Langmuir–Hinshelwood reaction between C6H6* and O* giving cyclo[CCHCHCHCHCH]* and OH* on Ru(10-11) | rev-vdW-DF2 (remark: not checked against measurements) | reaction energy E_rxn, non-interacting separate adsorbates 0.53 eV
Mo(111): SiH2SiH2* → 2 SiH2* | optB88-vdW//rev-vdW-DF2 (remark: not checked against measurements) | reaction energy E_rxn, non-interacting separate adsorbates -1.13 eV